Within r2SCAN, AgZn2GaS4 in I-42m is found to have a formation enthalpy of -0.8 eV per atom. AgScMo2O8 in P-3m1 was studied in r2SCAN, where its formation enthalpy equals -2.2 eV per atom. Within r2SCAN, NbCo9Al2 in P4/mmm is found to have a formation enthalpy of -0.2 eV per atom. Within r²SCAN+rVV10, Cs3La2AcS6 in C2/m is found to have a formation enthalpy of -2.2 eV per atom. Within r2SCAN, LaRh2Sn4 in Pnma is found to have a formation enthalpy of -0.7 eV per atom. Sr2Ni5Cu5 in Pmmm was studied in r2SCAN, where its formation enthalpy equals 0.0 eV per atom. Within r2SCAN, Y8PSe4S3 in R-3m is found to have a formation enthalpy of -2.1 eV per atom. Na3Ac2PuTe6 in C2/m was studied in r²SCAN+rVV10, where its formation enthalpy equals -1.6 eV per atom. Within r²SCAN+rVV10, C24H32N10O10Zn in P-1 is found to have a formation enthalpy of -0.4 eV per atom. Within r2SCAN, K2Li2NpS4 in C2/m is found to have a formation enthalpy of -1.7 eV per atom. Within r²SCAN+rVV10, Rb3Ac2PaTe6 in C2/m is found to have a formation enthalpy of -1.5 eV per atom. Within r2SCAN, Cr2RhPt in Pmm2 is found to have a formation enthalpy of -0.3 eV per atom. Sr3InO in Pm-3m was studied in r²SCAN+rVV10, where its formation enthalpy equals -1.5 eV per atom. Within r²SCAN+U, NiPtTeO6 in P42nm is found to have a formation enthalpy of -1.1 eV per atom. Within r²SCAN+rVV10, Y2Te3 in P2_1/m is found to have a formation enthalpy of -1.6 eV per atom. Within r2SCAN, MnRu5Al4 in P4/mmm is found to have a formation enthalpy of -0.6 eV per atom. Within r2SCAN, BiRhSbO6 in P-31c is found to have a formation enthalpy of -1.3 eV per atom. ZnPH in Cc was studied in r2SCAN, where its formation enthalpy equals -0.1 eV per atom. In3PaSn2Te6 in C2/m was studied in r²SCAN+rVV10, where its formation enthalpy equals -0.5 eV per atom. La6BiP2Se3 in C2/m was studied in r²SCAN+rVV10, where its formation enthalpy equals -2.0 eV per atom. Within r2SCAN, Sc2TiIn in Cmcm is found to have a formation enthalpy of -0.3 eV per atom. Ba2Ag2SbP in P-6m2 was studied in r²SCAN+rVV10, where its formation enthalpy equals -0.9 eV per atom. C6H16CdN2O11 in C2/c was studied in r²SCAN+rVV10, where its formation enthalpy equals -0.9 eV per atom. Y6RhPd2 in Immm was studied in r2SCAN, where its formation enthalpy equals -0.6 eV per atom. Within r2SCAN, InAl5 in P4/mmm is found to have a formation enthalpy of 0.1 eV per atom. CaNi2H6 in P6/mmm was studied in r2SCAN, where its formation enthalpy equals -0.3 eV per atom. Within r²SCAN+rVV10, C16H12FIO2S in P-1 is found to have a formation enthalpy of -0.1 eV per atom. U2PtAl3 in P6_3/mmc was studied in r2SCAN, where its formation enthalpy equals -0.6 eV per atom. TaMnB4 in P6/mmm was studied in r2SCAN, where its formation enthalpy equals -0.5 eV per atom. HgBe2In2Cl6 in P-1 was studied in r²SCAN+rVV10, where its formation enthalpy equals -1.3 eV per atom. Within r²SCAN+rVV10, FrMnSe2 in C2/c is found to have a formation enthalpy of -1.0 eV per atom. Mg8Pd2Sn in Imm2 was studied in r2SCAN, where its formation enthalpy equals -0.3 eV per atom.